Calculated properties

DFT-HSE06 run on InGaN2 in Cmmm finished: density of states within about 0.2 eV of the Fermi level = 0.247 states/eV per atom
DFT-PBEsol run on Co2PtNi in P4/mmm, no. 123, (001) biaxial strain, ε = -2.4% finished: density of states within about 0.2 eV of the Fermi level = 0.983 states/eV per atom, mean Fermi velocity = 3.458 10⁵ m/s, spin polarisation near the Fermi level = -59.51 %, largest spin moment on one atom = 1.741 μB, mean in-plane stress, positive in tension = -9.591 GPa